4-atom nickel nucleus on the surface of monolayer MoTe₂, most stable configuration found, no reaction with the surface; rev-vdW-DF2 (remark: the same calculation in r2SCAN+rVV10 missed its lab check; an atom lies within the surface; rests on an intact structure that is metastable against reacting with the surface; the flat form isn't level); energy per atom relative to the bulk metal 1.03 eV; energy to split into adsorbed clusters of 2 and 2 atoms 0.80 eV
Ru_5 on α-cristobalite SiO₂(101) with 4.9 Cl/nm², most stable configuration found, no reaction with the surface; PBEsol (remark: the same calculation in r2SCAN+rVV10 missed its lab check; rests on an intact structure that is metastable against reacting with the surface; the heaped form may be barely stable, or a saddle); energy per atom relative to the bulk metal 3.44 eV; binding energy per atom against free atoms (positive if bound) 4.32 eV